Computed values

Q: What does PET-MAD-S 1.6+D3(BJ) (machine-learned potential) give for In3Ga3N4Sb2 (Cm)?
A: The modulus of rigidity (Hill average) is 28.50 GPa, the Young's modulus E in the Hill approximation is 77.33 GPa, the νH is 0.357, the longitudinal sound velocity vl (polycrystalline) is 4.371 km/s, the polycrystalline transverse sound velocity is 2.063 km/s and the θD from the mean sound velocity is 265.6 K.